DFT results

[HSE06 hybrid DFT] Bi₂Al₉Sb₉ [R3m]: calculated minimum direct band gap = 1.26 eV
[r2SCAN+rVV10] ordered ZnSe₀.₇₅S₀.₂₅ [P4̄3m]: calculated VBM–CBM gap = 2.02 eV
[a learned potential, quasi-harmonic to first order, on a structure that the potential relaxed and DFT didn't] ZnCo₂Ti₃ [Fd3̄m]: MLIP-predicted c-axis CTE at 300 K = 10.3 10⁻⁶/K
[r2SCAN meta-GGA] (111) Ga₄Co₂Mn surface [P4/mmm]: γ_surf = 1.50 J/m^2
[r2SCAN meta-GGA] TaHf₂C₂P [P6₃mc]: density = 12.04 g cm⁻³, ΔE vs. competing phases = 23 meV/atom, cohesive energy of the solid = 7.63 eV/atom, N(E_F) = 0.162 per eV per atom
[r2SCAN meta-GGA] RuReP [Pnma]: reflectivity at 58.4 nm (TDDFT) = 42.3 %, reflectivity at 30.4 nm (TDDFT) = 0.69 %, absorption length at 58.4 nm (TDDFT) = 5.2 nm, absorption length at 30.4 nm (TDDFT) = 27.4 nm
[r2SCAN meta-GGA] Al₂Ga₃In₃Mg₈Sr₄N₁₆ [Cm]: magnetic moment per atom = 0.00 Bohr magnetons per atom
[r2SCAN meta-GGA] Ti₃B₄N [R3̄m]: shear modulus of elasticity = 213 GPa, Young's modulus E = 505 GPa
[HSE06 hybrid DFT] tin telluride [R3m]: assured HSE06 hole DOS effective mass = 0.17 m₀
[Boltzmann equation in r2SCAN] rhombohedral Lu6MoO12 [R-3], temperature: 300: average lattice thermal conductivity at 300 K (r2SCAN) = 3.06 W/mK, r2SCAN BTE phonon thermal conductivity κ_ph in the direction of poorest heat conduction at 300 K = 2.77 W/mK, lattice thermal conductivity anisotropy ratio κ_max/κ_min at 300 K (BTE, r2SCAN) = 1.31, mean relative phonon linewidth at 300 K (r2SCAN) = 3.0 %, r2SCAN BTE coherent share of κ_lat at 300 K = 15.91 %
[G0W0 with the Bethe-Salpeter equation (from r2SCAN)] K2W2O7 [P21/c]: lowest direct exciton energy (G0W0+BSE) = 4.11 eV, calculated exciton binding energy E_b accounted for in the optical band gap = 1.02 eV
[r2SCAN meta-GGA] Sn₇Pt₂Bi₂Tm₉SmGe₂SiO₄₂ [C2/m]: mean linear thermal expansion coefficient at 300 K within the full quasi-harmonic approximation (r2SCAN) = 9.9 10⁻⁶/K, fraction of the positive contribution to thermal expansion canceled by modes with negative Grüneisen parameters at 300 K (r2SCAN) = 0.00 %